Computed values

r²SCAN+rVV10 run on HfSc2Rb3Te6 in C2/m finished: states at Fermi level with spin-orbit coupling = 0.44 per eV per atom
r²SCAN+U run on Pu2Tl3Br8 in C2/m finished: computed whole band gap of the insulating spin = 3.53 eV
r²SCAN+U run on Fe2Yb2O7 in Fd-3m finished: site moments (Yb) = -0.88 μB, site moments (Fe) = 3.59 μB
r²SCAN shifted to the HSE06 gap run on ScAgCa2Se4 in P2/m finished: refractive index at 589 nm (at 43° from a) = 2.75, refractive index at 589 nm (along b) = 2.79, refractive index at 589 nm (at 24° from c) = 3.00
hybrid DFT (HSE06) run on NbCuF6 in P-31c finished: computed band gap = 1.95 eV
DFT (r2SCAN) run on Ru2LaGeC in Cmcm finished: volume = 16.6 Å³/atom
r²SCAN+rVV10 run on FeBa2SbSe5 in Pnma finished: mean Bader basin volume (Ba) = 27.5 Å³, mean Bader basin volume (Fe) = 12.7 Å³, mean Bader basin volume (Sb) = 24.4 Å³, mean Bader basin volume (Se) = 34.7 Å³
DFT (r2SCAN) run on ScAlB2O6 in R-3 finished: bulk over shear modulus = 1.78, longitudinal sound speed = 9.96 km/s, transverse sound speed = 5.64 km/s, mean sound speed = 6.27 km/s, Debye temperature = 900 K, minimum lattice thermal conductivity = 2.7 W/(m K)
DFT (r2SCAN) run on Ni5B3 in I4/mcm finished: states at the Fermi level per eV per atom of its element (Ni 3d) = 0.51, states at the Fermi level per eV per atom of its element (B 2p) = 0.26
DFT (r2SCAN) run on ZnHf2Si2 in C2/m finished: mean Bader charge (Hf) = 1.38 e, mean Bader charge (Zn) = -0.42 e, mean Bader charge (Si) = -1.17 e
DFT (r2SCAN) run on Ag2La6O in P2_1/c finished: plasma frequency = 1.64 eV, rms Fermi velocity = 1.95 ×10⁵ m/s, resistivity times mean free path = 38.4 ×10⁻¹⁶ Ω m², lowest plasma frequency = 1.43 eV, highest plasma frequency = 1.86 eV, resistivity times mean free path along best axis = 32.6 ×10⁻¹⁶ Ω m²
DFT (r2SCAN) run on AlInMg5 in C2/c finished: reflectance (450 nm) = 86 %, reflectance (550 nm) = 85 %, reflectance (633 nm) = 84 %, reflectance (650 nm) = 84 %
r²SCAN+rVV10 run on C10H14N4O2 in Cc finished: mean Bader basin volume (C) = 9.3 Å³, mean Bader basin volume (H) = 5.6 Å³, mean Bader basin volume (O) = 16.6 Å³, mean Bader basin volume (N) = 11.0 Å³
DFT (r2SCAN) run on SnZnPdRh in I-4m2 finished: field gradient Vzz (Zn) = -1.97 ×10²¹ V/m², field gradient's asymmetry (Zn) = 0.00, quadrupole coupling size (Zn) = 5.82 MHz, highest NQR line (Zn) = 1.75 MHz, field gradient Vzz (Sn) = -6.44 ×10²¹ V/m², field gradient's asymmetry (Sn) = 0.00
DFT (r2SCAN) run on Ag2Rh2Ca5 in Cmce finished: colour CIELAB (L*) = 77, colour CIELAB (a*) = 3, colour CIELAB (b*) = 1, colour CIELAB (C*) = 3
r²SCAN+rVV10 run on Rb2CeP2S7 in C2 finished: electron mass (along b) = 8.1 m_e
DFT (r2SCAN) run on Fe2RhPd2Pt in Pmc21 finished: sizes of spin moments (with spin-orbit coupling, Fe) = 3.44 μB, sizes of spin moments (with spin-orbit coupling, Rh) = 0.95 μB, sizes of spin moments (with spin-orbit coupling, Pd) = 0.35 μB, sizes of spin moments (with spin-orbit coupling, Pt) = 0.45 μB, net spin moment (with spin-orbit coupling) = 8.77 μB per formula unit
GW (G0W0@r²SCAN) run on TeSe4 in Cc finished: computed band gap = 1.30 eV; vs experiment: TeSe4 (amorphous): optical gap 1.48 eV (film, 298 K, Tauc plot)
DFT (r2SCAN) run on Hf4V2C3S3 in C2/c finished: states at the Fermi level = 0.27 per eV per atom
r²SCAN+rVV10 run on C12H8CuI2N2O4 in P21/c finished: elastic constant (C11) = 16.7 GPa, elastic constant (C12) = 11.7 GPa, elastic constant (C13) = 14.6 GPa, elastic constant (C22) = 49.8 GPa, elastic constant (C23) = 31.6 GPa, elastic constant (C33) = 34.2 GPa
r²SCAN+rVV10 run on C6H12N6O9Pb in P-1 finished: computed least direct gap with spin-orbit coupling = 3.60 eV
r²SCAN+rVV10 run on Sn2Pb3SrSe6 in C2/m finished: mean Bader charge (Sr) = 1.48 e, mean Bader charge (Pb) = 0.94 e, mean Bader charge (Sn) = 0.95 e, mean Bader charge (Se) = -1.03 e
r²SCAN+rVV10 run on C22H32N4O4 in P-1 finished: energy above hull = 117 meV/atom, cohesive energy = 4.68 eV/atom, density = 1.33 g/cm³
DFT (r2SCAN) run on PdNi9Mn2 in P4/mmm finished: nearest neighbours (Mn–Ni) = 2.50 Å, nearest neighbours (Ni–Ni) = 2.50 Å, nearest neighbours (Ni–Pd) = 2.52 Å